self-trapped holes (a peroxide at charge +2) in amorphous In-Ga-Zn oxide (In:Ga:Zn = 2:3:1)
functional: hybrid DFT (HSE06)
remark: a learned potential made the glass; not checked against measurements, and a related check on crystals missed
standard deviation among valence-band-edge sites of the +2/0 charge-state transition level: 0.25 eV
standard deviation over sites at the valence band maximum of the transition level ε(+2/0) relative to the VBM: 0.19 eV